Simulation summary

Formula, Space group, Theory, Result, experimental value
Li5VO2F4, "P-3m1, #164", r2SCAN+U, crystal density 3.21 g/cm³; decomposition energy (negative if stable) 4 meV/atom, -
kieserite (MgSO4·H2O), -, r2SCAN+rVV10, crystal density 2.64 g/cm³; decomposition energy (negative if stable) -26 meV/atom; cohesive energy of the solid 4.49 eV per atom, "density 2.57 g/cm³ (monoclinic, 298 K)"
PbTiSiO5, "C2/c, #15", DFT-r2SCAN, crystal density 6.06 g/cm³; cohesive energy of the solid 6.01 eV per atom, -
KLi2P2, "I4/mmm, #139", DFT-r2SCAN, crystal density 1.96 g/cm³; decomposition energy (negative if stable) 85 meV/atom; cohesive energy of the solid 2.77 eV per atom; Fermi-level density of states 0.40 per eV per atom, -
K3Au3As2, "R-3m, #166", DFT-r2SCAN, crystal density 6.43 g/cm³; cohesive energy of the solid 2.90 eV per atom, -
NbCd3, Pm-3m, DFT-r2SCAN, crystal density 9.16 g/cm³; decomposition energy (negative if stable) 105 meV/atom; cohesive energy of the solid 2.31 eV per atom; Fermi-level density of states 0.40 per eV per atom, -
BaBr2F, "C2/c, #15", r2SCAN+rVV10, crystal density 4.73 g/cm³; decomposition energy (negative if stable) 34 meV/atom; cohesive energy of the solid 4.09 eV per atom, -
NaTl4ScO4, "I-4, #82", DFT-r2SCAN, crystal density 7.45 g/cm³; decomposition energy (negative if stable) 186 meV/atom; cohesive energy of the solid 3.94 eV per atom, -
CrB-type ScSi, Cmcm, DFT-r2SCAN, crystal density 3.35 g/cm³; decomposition energy (negative if stable) -78 meV/atom; cohesive energy of the solid 5.22 eV per atom; Fermi-level density of states 0.49 per eV per atom, density 3.36 g/cm³ (CrB type)
NaSbP2Se6, "R3, #146", r2SCAN+rVV10, crystal density 4.32 g/cm³; decomposition energy (negative if stable) 6 meV/atom; cohesive energy of the solid 3.12 eV per atom, -
MgVO2(PO4), P1, DFT-r2SCAN, crystal density 3.50 g/cm³; cohesive energy of the solid 5.53 eV per atom, -
K2Si2O5 (potassium disilicate), "C2/c, #15", DFT-r2SCAN, crystal density 2.68 g/cm³; cohesive energy of the solid 5.45 eV per atom, K2Si2O5 (amorphous): density 2.468 g/cm³
CaCrF6, R-3, r2SCAN+U, crystal density 3.00 g/cm³; decomposition energy (negative if stable) -20 meV/atom, -
BaIn2Pb2, "I4/mmm, #139", DFT-r2SCAN, crystal density 7.65 g/cm³; decomposition energy (negative if stable) 70 meV/atom; cohesive energy of the solid 2.88 eV per atom; Fermi-level density of states 0.36 per eV per atom, -
SiO2 (silicon dioxide), "P21, #4", r2SCAN+rVV10, crystal density 2.10 g/cm³; decomposition energy (negative if stable) 29 meV/atom; cohesive energy of the solid 6.53 eV per atom, "SiO2 (amorphous): cohesive energy 1851.5 kJ/mol (298 K, enthalpy of atomisation from thermochemical data); SiO2 (amorphous, fused quartz glass): density 2.2 g/cm³ (293 K)"
Ca2HfS4, "Pbam, #55", r2SCAN+rVV10, crystal density 4.11 g/cm³; decomposition energy (negative if stable) 18 meV/atom; cohesive energy of the solid 5.52 eV per atom, -
HgCdS2, C2/c, r2SCAN+rVV10, crystal density 6.76 g/cm³; cohesive energy of the solid 2.55 eV per atom, -
SrMg2Au4, "I4/mmm, #139", DFT-r2SCAN, crystal density 10.69 g/cm³; decomposition energy (negative if stable) 22 meV/atom; cohesive energy of the solid 3.37 eV per atom; Fermi-level density of states 0.22 per eV per atom, -
Li3AlF6, C2/m, DFT-r2SCAN, crystal density 2.83 g/cm³; decomposition energy (negative if stable) 48 meV/atom; cohesive energy of the solid 4.79 eV per atom, -
ZrSn2, Fddd, r2SCAN+rVV10, crystal density 8.08 g/cm³; decomposition energy (negative if stable) -78 meV/atom; cohesive energy of the solid 4.80 eV per atom; Fermi-level density of states 0.33 per eV per atom, -
Tc2Os7C, "P63/mmc, #194", DFT-r2SCAN, crystal density 19.33 g/cm³; decomposition energy (negative if stable) 165 meV/atom; cohesive energy of the solid 7.60 eV per atom; Fermi-level density of states 0.61 per eV per atom, -
NaLaS2 (sodium lanthanum sulfide), "R-3m, #166", DFT-r2SCAN, crystal density 3.67 g/cm³; decomposition energy (negative if stable) -59 meV/atom; cohesive energy of the solid 4.86 eV per atom, -
PbSeO3, P21/m, DFT-r2SCAN, crystal density 6.95 g/cm³; decomposition energy (negative if stable) -57 meV/atom; cohesive energy of the solid 3.89 eV per atom, "density 7 g/cm³ (monoclinic, 298 K)"
Ge5Sb2Se8, "Cm, #8", r2SCAN+rVV10, crystal density 5.68 g/cm³; decomposition energy (negative if stable) 47 meV/atom; cohesive energy of the solid 3.38 eV per atom, -